formula; space group; system; method; average outward displacement of the defect's nearest neighbors [Å]; maximum host-atom displacement Δr_max [Å]
PdPtGe; P1; neutral Pt vacancy (site 1 of 3), 27-atom cell; PBE; 0.002; 0.178
GaTa2Sc2As; F222; neutral Ga-on-As antisite defect, periodic cell with 36 atoms; PBE; -0.004; 0.059
ordered WS1.25Se0.75; P3m1; neutral S-site vacancy (site 1 of 5), periodic cell with 36 atoms; PBE+D3(BJ); -0.043; 0.045
ZrSSe; C2/m; neutral S-on-Se antisite defect, periodic cell with 36 atoms; r2SCAN+D3(BJ); -0.029; 0.033